Computed values

Formula & Symmetry & System & Theory & Remark & Surface energy [J/m^2] & experimental value \\
\hline
ScHf$_4$Zn$_5$ & P4/mmm, No. 123 & (1 1 0) surface plane, 6.9 Å film & r2SCAN meta-GGA & - & 1.81 & - \\
ErCo2Ge2 & I4/mmm & (100) surface, 7.8 Å film & MACE-MPA-0 (machine-learned potential) & - & 1.71 & - \\
PbAl2TiO6 & C2/c & (001) surface, 5.5 Å film & HSEsol+SOC & doubtful: it includes the strain energy of another functional's geometry & 0.83 & - \\
AgBi2O3F & P21/m & (010) surface, 7.1 Å film & DFT-LDA & doubtful: it includes the strain energy of another functional's geometry & 0.67 & - \\
MgVO3 & Cmcm & (110) surface, 18.6 Å film & HSE06 hybrid DFT & - & 1.28 & - \\
Rb$_2$TiF$_5$ & Immm, No. 71 & (0 1 0) surface plane, 15.8 Å film & r²SCAN+D3(BJ)-ATM & - & 0.57 & - \\
Ni$_2$AgIn$_2$ & P$\bar{3}$m1, No. 164 & (11$\bar{2}$0) surface plane, 8.6 Å film & r²SCAN+rVV10 & doubtful: it includes the strain energy of another functional's geometry & 1.32 & - \\
Sc5Bi & Cmmm & (100) surface, 6.7 Å film & HSE06 hybrid DFT & doubtful: it includes the strain energy of another functional's geometry & 1.01 & - \\
AlB2-type YSi$_2$ & - & (10$\bar{1}$1) surface plane, 15.7 Å film & PET-MAD-S 1.6 (machine-learned potential) & - & 0.67 & - \\
KScSe$_2$ & P$\bar{3}$m1, No. 164 & (11$\bar{2}$0) surface plane, 13.7 Å film & N12-SX & doubtful: it includes the strain energy of another functional's geometry & 0.50 & - \\
ZrTa$_4$C$_5$ & I4/mmm, No. 139 & (1 1 0) surface plane, 9.0 Å film & r²SCAN+SOC & doubtful: it includes the strain energy of another functional's geometry & 1.53 & - \\
Sc$_2$FeAl$_4$Ge$_2$ & I4/mmm, No. 139 & (1 0 0) surface plane, 4.0 Å film & r2SCAN meta-GGA & - & 1.43 & - \\
CaLaSi2 & Cmcm & (001) surface, 13.1 Å film & BLYP & doubtful: it includes the strain energy of another functional's geometry & 0.70 & - \\
Ag8In2Sn & C2/m & (110) surface, 8.1 Å film & r²SCAN+D3(BJ) & - & 1.19 & - \\
MoPt$_2$ & Immm, No. 71 & (1 0 0) surface plane, 8.2 Å film & PET-MAD-S 1.6 (machine-learned potential) & - & 2.71 & - \\
4H-Ag & P63/mmc & (10-11) surface, 6.6 Å film & HSE06 hybrid DFT & doubtful: it includes the strain energy of another functional's geometry & 0.84 & Ag (Fm-3m): mean surface energy 1.14 J/m² \\
SiS$_2$ & Pna2$_1$, No. 33 & (0 1 0) surface plane, 11.6 Å film & HSE06 hybrid DFT & - & 0.61 & - \\
HfNbAg & P4/nmm & (100) surface, 8.5 Å film & r2SCAN meta-GGA & - & 2.03 & - \\
Rb$_4$GaI$_5$ & I4, No. 79 & (1 1 0) surface plane, 15.9 Å film & DFT-LDA & doubtful: it includes the strain energy of another functional's geometry & 0.23 & - \\
Mg$_5$PdCu$_4$ & P4/mmm, No. 123 & (1 1 0) surface plane, 4.4 Å film & r2SCAN meta-GGA & - & 1.03 & - \\
Li$_2$UN$_2$ & P$\bar{3}$m1, No. 164 & (11$\bar{2}$0) surface plane, 6.9 Å film & r2SCAN meta-GGA & doubtful: it includes the strain energy of another functional's geometry & 1.14 & - \\
ZrGe$_3$ & Cmcm, No. 63 & (0 0 1) surface plane, 5.7 Å film & r²SCAN+SOC & doubtful: it includes the strain energy of another functional's geometry & 1.14 & - \\
LaCoSb$_2$ & P4/nmm, No. 129 & (1 0 0) surface plane, 4.3 Å film & WC & doubtful: it includes the strain energy of another functional's geometry & 0.89 & - \\
Mg$_2$Cd$_3$S$_4$Te & R3m, No. 160 & (11$\bar{2}$0) surface plane, 8.3 Å film & optB88-vdW & doubtful: it includes the strain energy of another functional's geometry & 0.55 & - \\